With PBE+D3(BJ), we obtain for PtMoS2Te2 (P3m1) a density of states within about 0.2 eV of the Fermi level of 0.456 states/eV per atom.

With GGA-PBEsol, we obtain for tetragonal ordered Ni$_3$Ge$_{0.5}$Si$_{0.5}$ (P4/mmm) (-3.6% equibiaxial strain in (001)) (remark: doubtful) a density of states within about 0.2 eV of the Fermi level of 0.400 states/eV per atom and an energy relative to the unstrained cell of 32.34 meV/atom.

Calculations on Sr2CuCoO6 (P4/mmm) with GGA-PBEsol yield a density of states within about 0.2 eV of the Fermi level of 0.651 states/eV per atom, a spin polarisation near the Fermi level of -62.47 % and a largest spin moment on one atom of 1.852 μB.

With GGA-PBEsol, we obtain for IrCoAl2 (P4/mmm) a density of states within about 0.2 eV of the Fermi level of 0.296 states/eV per atom, a mean Fermi velocity of 4.173 10⁵ m/s, a spin polarisation near the Fermi level of 19.87 % and a largest spin moment on one atom of 0.287 μB.

Calculations on orthorhombic CoNi$_2$CuAl$_4$ (Pmmm) (ε_[001] = +1.5%, uniaxial) with LDA yield a density of states within about 0.2 eV of the Fermi level of 0.475 states/eV per atom.

With PW91, we obtain for hexagonal TaTiCo$_6$ (P-6m2) a density of states within about 0.2 eV of the Fermi level of 1.180 states/eV per atom.

Calculations on a 2D sheet of ReMoSe$_4$ with LDA yield a density of states within about 0.2 eV of the Fermi level of 0.423 states/eV per atom.

Calculations on monoclinic ordered Hf$_{0.25}$Ti$_{0.75}$N (C2/m) (-3% equibiaxial strain in (100)) with r²SCAN+rVV10 yield a density of states within about 0.2 eV of the Fermi level of 0.387 states/eV per atom.

With rSCAN, we obtain for orthorhombic ordered Zr$_{0.5}$Ti$_{0.5}$C (Pmmn) a density of states within about 0.2 eV of the Fermi level of 0.139 states/eV per atom.

With WC, we obtain for cubic LiPd$_3$ (Pm-3m) a density of states within about 0.2 eV of the Fermi level of 0.856 states/eV per atom and a mean Fermi velocity of 3.478 10⁵ m/s.

With LDA, we obtain for A15 V3Ge (Pm-3n) (-1.5% biaxial strain in the (001) plane) a density of states within about 0.2 eV of the Fermi level of 1.262 states/eV per atom, an energy relative to the unstrained cell of 1.357 meV/atom and a mean in-plane stress, positive in tension of -3.386 GPa.

With rev-vdW-DF2, we obtain for Al2Se2Te (R3m) a density of states within about 0.2 eV of the Fermi level of 0.212 states/eV per atom.

Calculations on orthorhombic PdNi$_3$ (Pmmm) with GGA-PBE yield a density of states within about 0.2 eV of the Fermi level of 1.690 states/eV per atom, a mean Fermi velocity of 2.138 10⁵ m/s, a spin polarisation near the Fermi level of -80.78 %, a largest spin moment on one atom of 0.731 μB, a Drude plasma energy (mean over directions) of 6.074 eV and a resistivity times mean free path, ρλ (mean over directions) of 5.502 10⁻¹⁶ Ω m².

Calculations on tetragonal TiVFe$_2$ (P4/mmm) (ε_[001] = +1.2%, uniaxial) with LDA yield a density of states within about 0.2 eV of the Fermi level of 1.065 states/eV per atom, a mean Fermi velocity of 2.201 10⁵ m/s, a spin polarisation near the Fermi level of 41.06 % and a largest spin moment on one atom of 0.361 μB.

With PBE+SOC, we obtain for hexagonal zirconium carbide (ZrC) (P6$_3$/mmc) a density of states within about 0.2 eV of the Fermi level of 0.096 states/eV per atom.

Calculations on FePt5 (P-3m1) with r²SCAN yield a density of states within about 0.2 eV of the Fermi level of 1.049 states/eV per atom, a spin polarisation near the Fermi level of -17.76 % and a largest spin moment on one atom of 3.407 μB.

With LDA (VWN), we obtain for monoclinic ordered In$_{0.5}$Al$_{0.5}$Sb (Cm) (-0.5% equibiaxial strain in (100)) a density of states within about 0.2 eV of the Fermi level of 0.441 states/eV per atom.

Calculations on W3Ge2Si4 (I4/mmm) (+2.25% biaxial strain in the (001) plane, other dimensions held) with revPBE yield a density of states within about 0.2 eV of the Fermi level of 0.134 states/eV per atom.

Calculations on Ti2PdZn (P4/mmm) with GGA-PBE yield a density of states within about 0.2 eV of the Fermi level of 1.045 states/eV per atom and a mean Fermi velocity of 2.724 10⁵ m/s.

With GGA-PBE, we obtain for trigonal ordered GaP$_{0.5}$Sb$_{0.5}$ (P3m1) (using the In$_2$PSb cell parameters) a density of states within about 0.2 eV of the Fermi level of 0.108 states/eV per atom, a shear modulus (Hill average) of 22.59 GPa, a Young's modulus (Hill average) of 45.82 GPa, an elastic constant C11 of 46.08 GPa, an elastic constant C12 of 3.71 GPa and an elastic constant C13 of -3.24 GPa.

With GGA-PBEsol, we obtain for TaW2N3 (P-6m2) (+2% biaxial strain in the (0001) plane) a density of states within about 0.2 eV of the Fermi level of 0.430 states/eV per atom.

With LDA, we obtain for orthorhombic ordered Ta$_{0.5}$Nb$_{0.5}$As$_{0.5}$P$_{0.5}$ (Imm2) (-3.6% equibiaxial strain in (010)) a density of states within about 0.2 eV of the Fermi level of 0.154 states/eV per atom and a mean Fermi velocity of 3.906 10⁵ m/s.

Calculations on trigonal TiWC (P3m1) with GGA-PBEsol yield a density of states within about 0.2 eV of the Fermi level of 0.345 states/eV per atom, a mean Fermi velocity of 2.228 10⁵ m/s, a shear modulus (Hill average) of 125.0 GPa, a Young's modulus (Hill average) of 322.7 GPa, an elastic constant C11 of 475.1 GPa and an elastic constant C12 of 171.1 GPa.

Calculations on rhombohedral HfWCN (R3m) with r²SCAN+rVV10 yield a density of states within about 0.2 eV of the Fermi level of 0.301 states/eV per atom and a mean Fermi velocity of 6.619 10⁵ m/s.